* Mo₄W₃V₄ [C2/m, #12]: r2SCAN modulus of rigidity 98.1 GPa, modulus of elasticity 261 GPa, Poisson ratio 0.33, crystallographic density Dx 11.6 g/cm^3, incompressibility K 259 GPa, A^U 0.40